Calculated properties

Within MACE-MPA-0 (machine-learned potential), In5As2Sb3 [R3m] is found to have a formation energy of -0.15 eV/atom.